formula, case, method, remark, "log10 of the net rate per site in s⁻¹, ignoring competing reactions (150 °C)", "log10 of the net rate per site in s⁻¹, ignoring competing reactions (250 °C)", "log10 of the net rate per site in s⁻¹, ignoring competing reactions (350 °C)"
OH-terminated amorphous SiO2 (4.1 OH nm⁻²), "reaction [CH3O3S]* + HfCl4 → Cl* + [CH3O3S]HfCl3 at a full inhibitor layer of methanesulfonic acid (bound by MeSO3H + OH* → CH3SO3* + H2O; 3.4 per nm²), less one molecule per cell,, surface cell area 1.45 nm², p = 10 Pa", transition-state theory on r2SCAN+rVV10, not checked against measurements; an unconfirmed saddle; one patch of a glass that a learned potential made; the separated products may be too high; the slab has a lower form; with estimated vibrations, -0.3, 0.3, 0.0